With HSE06, we obtain for the Al_B–v_N complex in hexagonal boron nitride a (0/1+) defect level above the top of the valence band of 2.75 eV and a (0/1+) defect level below the bottom of the conduction band of 2.80 eV.
Calculations on the point defect v_F in cesium hexafluorohafnate (P-3m1) with r²SCAN with HSE06 band edges yield a (0/1+) defect level above the top of the valence band of 7.21 eV, a (0/1+) defect level below the bottom of the conduction band of 2.36 eV, a (1-/0) defect level above the top of the valence band of 8.85 eV and a (1-/0) defect level below the bottom of the conduction band of 0.72 eV.
With HSE06, we obtain for the point defect H_i in LiNbAs2O7 (P1) a (1-/1+) defect level above the top of the valence band of 2.91 eV and a (1-/1+) defect level below the bottom of the conduction band of 1.38 eV.
Calculations on the C_N–Zn_Al complex in w-aluminum nitride with HSE06 (remark: C_N–Zn_Al(+4) can rearrange into a lower defect; C_N–Zn_Al(+4) may not be converged; C_N–Zn_Al(+3) has rearranged away from the named sites) yield a (3+/4+) defect level above the top of the valence band of 0.85 eV and a (3+/4+) defect level below the bottom of the conduction band of 4.75 eV.
With DD-RSH-CAM, we obtain for the point defect F_Te in Y2TeSe2 (Immm) a (0/1+) defect level above the top of the valence band of 2.39 eV and a (0/1+) defect level below the bottom of the conduction band of 0.03 eV.
Calculations on the point defect Mg_La in La3CuSnSe7 (P63) with r²SCAN+rVV10 with HSE06 band edges (remark: further charges may be stable) yield a (1-/0) defect level above the top of the valence band of 0.48 eV and a (1-/0) defect level below the bottom of the conduction band of 1.70 eV.
Calculations on interstitial S in Dy2OS2 (Pnma) with HSE06 (remark: 4f levels left out) yield a (0/2+) defect level above the top of the valence band of 0.41 eV, a (0/2+) defect level below the bottom of the conduction band of 2.72 eV, a (2-/0) defect level above the top of the valence band of 2.38 eV and a (2-/0) defect level below the bottom of the conduction band of 0.75 eV.
Calculations on the point defect C_Ge in half-Heusler TiPtGe with HSE06 (remark: further charges may be stable) yield a (0/2+) defect level above the top of the valence band of 0.02 eV, a (0/2+) defect level below the bottom of the conduction band of 1.61 eV, a (3-/0) defect level above the top of the valence band of 1.21 eV, a (3-/0) defect level below the bottom of the conduction band of 0.42 eV, a (4-/3-) defect level above the top of the valence band of 1.25 eV and a (4-/3-) defect level below the bottom of the conduction band of 0.37 eV.
Calculations on K on Ba's site in Ba2DySbO6 (Fm-3m) with r²SCAN with HSE06 band edges (remark: further charges may be stable; 4f levels left out) yield a (1-/0) defect level above the top of the valence band of 0.59 eV and a (1-/0) defect level below the bottom of the conduction band of 5.04 eV.
Calculations on the Si_Ga–v_Ga complex in CuAu-I ordered InGaAs2 (alloy with ordered site occupancy) with HSE06 (remark: Si_Ga–v_Ga(-2) can rearrange into a lower defect; Si_Ga–v_Ga can rearrange into a lower defect) yield a (2-/1-) defect level above the top of the valence band of 0.37 eV and a (2-/1-) defect level below the bottom of the conduction band of 0.26 eV.
Calculations on the As_Si–C_i complex in diamond cubic silicon with HSE06 (remark: at or just beyond a band edge in HSE06) yield a (1+/2+) defect level above the top of the valence band of -0.09 eV and a (1+/2+) defect level below the bottom of the conduction band of 1.23 eV.
With r²SCAN+rVV10 with HSE06 band edges, we obtain for the point defect In_Sn in alpha-tin monoxide a (1-/0) defect level above the top of the valence band of 0.11 eV and a (1-/0) defect level below the bottom of the conduction band of 0.16 eV.
With r²SCAN with HSE06 band edges, we obtain for Sc vacancy in Y3ScO6 (Ia-3) a (0/1+) defect level above the top of the valence band of 1.00 eV, a (0/1+) defect level below the bottom of the conduction band of 4.37 eV, a (3-/2-) defect level above the top of the valence band of 1.73 eV and a (3-/2-) defect level below the bottom of the conduction band of 3.63 eV.
Calculations on the point defect v_S in barium disulfide (C2/c) with HSE06 yield a (4-/0) defect level above the top of the valence band of 2.05 eV and a (4-/0) defect level below the bottom of the conduction band of 0.65 eV.
With r²SCAN with HSE06 band edges, we obtain for the point defect Cu_i in Cs3ZnH5 (I4/mcm) a (0/1+) defect level above the top of the valence band of 2.86 eV, a (0/1+) defect level below the bottom of the conduction band of 0.85 eV, a (1-/0) defect level above the top of the valence band of 3.20 eV and a (1-/0) defect level below the bottom of the conduction band of 0.50 eV.
With r2SCAN, we obtain for the N_O–v_O complex in alpha-quartz germanium dioxide (remark: N_O–v_O(+1) has rearranged away from the named sites; N_O–v_O(0) has rearranged away from the named sites) a (0/1+) defect level above the top of the valence band of 2.44 eV.